DFT results

rev-vdW-DF2 gives CH3F adspecies on the Al termination of CuAl2(001) (theta phase) a nearest surface Al distance from adsorbate F of 2.31 Å, a r_max(C–H), adsorbate-internal bonds of 1.10 Å and a C-F bond length of the adsorbed species of 1.43 Å.
r2SCAN+rVV10 gives SiMe3F adsorbed on bare NiAl(110) (molecular adsorption, coverage 1.08 nm⁻²) a minimum F-Al distance between adsorbate F and surface Al of 2.07 Å, a largest Δr(Si–F) upon adsorption of 0.058 Å and a largest Δr(Si–C) upon adsorption of -0.010 Å.